| Crystal | Space group | Case | Theory | Net spin moment of the cell [μB] | Largest spin moment on one atom [μB] |
|---|---|---|---|---|---|
| monoclinic Ca4LuB3O10 | Cm | Si substituting for B (site 2 of 2), 1-in-6 replacement | PBEsol | 1 | 0.100 |